Calculations on intermetallic WMnCoGa in I4/mmm with MACE-MPA-0 (machine-learned potential) yield a θD^el of 296.1 K.
Calculations on Nb6VAl in Cmmm with PBEsol yield a θD^el of 324.5 K.
Calculations on TiSi5C6 in P3m1 with GFN1-xTB (tight binding) yield a θD^el of 832.7 K.
Calculations on the rubidium zinc chloride Rb2ZnCl4 in I4/mmm with PBEsol yield a θD^el of 189.9 K.
With PBEsol, we obtain for MgCd3S3Se in Cm a θD^el of 223.4 K.
With PET-OMat-S (machine-learned potential), we obtain for MgCd2Sc6In3 in C2/m a θD^el of 269.0 K.
Calculations on CaCdPH in R-3m with rev-vdW-DF2 yield a θD^el of 363.2 K.
With PBEsol, we obtain for the cesium potassium sodium sulfide CsKNa2S2 in P4mm a θD^el of 213.3 K.